Within PET-MAD-S 1.6+D3(BJ) (machine-learned potential), C-site As in Y2CSe (P63/mmc, no. 194) (1 in 8) is found to have a ΔE_sub of -1.78 eV.
A (10-10) slab of hexagonal zirconium(II) oxide (P-62m, no. 189) (12.1 Å film) was studied in r2SCAN meta-GGA, where its E_vac − E_F equals 3.69 eV.
Within r²SCAN+D4, neutral interstitial Ga in GaLiAs2O7 (C2, no. 5) (33-atom cell, from the pure elements) is found to have a formation energy of 2.11 eV.
Within HSE06 hybrid DFT, Sn-site Hf in LiNbO3-type zinc tin trioxide (R3c, no. 161) (1 in 8) (remark: doubtful: it includes the strain energy of another functional's geometry) is found to have a ΔE_sub of -5.70 eV.
A (11-20) slab of PtMg4Si2 (R-3m, no. 166) (11.0 Å film) was studied in optB88-vdW, where its N(E) within ~0.2 eV of E_F equals 0.440 states/eV per atom.
Within r²SCAN+D3(BJ)-ATM, Pd-site Sn (next to 2 Pd and 8 Ti) in Pd5Ti3 (P4/mmm, no. 123) (1 in 20) is found to have a N(E) within ~0.4 eV of E_F of 0.658 states/eV per atom.
Within DFT (PBEsol), Ge-site Sn in In4BaGe2 (P42/mnm, no. 136) (1 in 8) is found to have a ΔE_sub of -0.11 eV.
A (11-20) slab of cadmium monosulfide (R3m, no. 160) (10.3 Å film) was studied in DFT-LDA (remark: doubtful: it includes the strain energy of another functional's geometry), where its surface energy σ equals 0.51 J m-2.